A ruthenium-vacancy complex (Vac_Co–Ru_Co) in α-cobalt (in the most stable geometry along its diffusion pathway) was studied in DFT-PBEsol, where its on-site magnetic moment of the solute equals 0.3 Bohr magnetons and its change in total magnetic moment due to the defect equals -3.5 Bohr magnetons.